{"formula": "Li5AsS4Br2", "sg": "#38", "xc": "r2SCAN + SOC", "spin splitting ΔEVB [meV]": 2, "CB spin splitting [meV]": 0.00}